Computed values

According to r2SCAN+SOC, Sb_Ge (site 2 of 2) in BaCaRh2Ge2 in P4mm (1 in 8) has a substitutional energy of 0.05 eV. According to HLE16, the (11-20) surface of KBiSe2 in R3m (8.4 Å film) has an electron affinity (EA) of 3.23 eV. According to BEEF-vdW, FeRu3Co2Ni2 in Fmm2 has a density of states within about 0.4 eV of the Fermi energy of 1.313 states/eV per atom, a spin polarization around the Fermi energy of -2.97 % and a maximum local spin moment of 2.423 Bohr magnetons. According to optB88-vdW, S_Te in rock salt PbTe (1 in 16) (remark: doubtful: it includes the strain energy of another functional's geometry) has a substitutional energy of -0.28 eV.